DFT results

Formula, System, Theory, Remark, Isotropic ¹¹⁵In hyperfine coupling [MHz], Principal ¹¹⁵In hyperfine value (smallest in size) [MHz], Principal ¹¹⁵In hyperfine value (middle in size) [MHz], Principal ¹¹⁵In hyperfine value (largest in size) [MHz]
amorphous InGaZnO4 generated with a cooling rate of 3 K/ps, "In atom (neighbours O at 2.07, 2.10, 2.11, 2.14 and 2.23 Å; nearest metal Ga at 2.93 Å; 2.28 Å from the defect) at an O vacancy (charge +1; the missing O was bonded to 3 In; nearest metals In at 2.1 Å, In at 2.2 Å, In at 2.3 Å, Zn at 2.9 Å and Ga at 3.4 Å)", LAK on r²SCAN geometries, not checked against measurements; a learned potential made the glass; the isotropic part lacks core polarization; this form is never the stable one in HSE06, 167, 154, 156, 193